Calculated properties

LaYIn2Se4 (space group P2/m) was studied in r2SCAN+rVV10, where its E_f equals -1.5 eV per atom.